Simulation summary

Task: estimate the r²SCAN+rVV10//rev-vdW-DF2 result for an adlayer of atomic Al on Al/Cu-terminated η2-CuAl(001) (axes b < c < a) (1.23 nm² cell) (remark: not checked against measurements; the surface itself rearranges).
Answer: E_f per adsorbate at 16.2 nm⁻² (average, referenced to bulk Al) 0.05 eV